| crystal | space group | method | result |
|---|---|---|---|
| C10H12N2O3S | P-1 | r²SCAN+rVV10 | average Bader charge of C 0.20 e; average Bader charge of H 0.10 e; average Bader charge of O -0.72 e; average Bader charge of N -0.50 e; average Bader charge of S 0.01 e |
| Sr2Ga2F10·H2O | Cmce | r²SCAN | electron effective mass m* 0.60 m_0 |
| CaAu3Sn2 | C2/m | r²SCAN | reflectance at 450 nm 58 %; reflectance at 550 nm 62 %; reflectance at 633 nm 66 %; reflectance at 650 nm 66 % |
| Ba2GeLaSe5 | Cmc2_1, no. 36 | r²SCAN+rVV10 | average Bader charge of Ba 1.47 e; average Bader charge of La 1.83 e; average Bader charge of Ge 0.76 e; average Bader charge of Se -1.11 e |